Computed values

RPBE//r2SCAN+rVV10 run on initially bare W(100), after adsorbing 7.5 F per nm², removal of one surface atom as WF6(g), 0.80 nm² cell (remark: not checked against measurements; an upper bound; r2SCAN+rVV10's magnetism here may be an artefact) finished: E_removal (easiest site found, any ligands from the surface) = 7.52 eV
r2SCAN+rVV10 run on Si0.5Ge0.5(100)-2×1 with one H per dimer atom, post-adsorption of 3.3 HCl/nm², removal of one surface atom as GeCl4(g), 1.23 nm² supercell (remark: not checked against measurements; a rebuilt layer, which a real surface needn't reach; an upper bound; one random arrangement of the alloy) finished: E_removal (easiest site found, any ligands from the surface) = 4.25 eV
HSE06//r2SCAN+rVV10 run on reconstructed hydroxylated tetragonal SrTiO3(001), SrO-terminated, with OH bridging two Sr and lattice OH, after adsorbing 1.7 HF per nm², removal of one surface atom as H2O(g), 1.21 nm² supercell (remark: not checked against measurements; an upper bound) finished: E_removal (easiest site found, any ligands from the surface) = 0.97 eV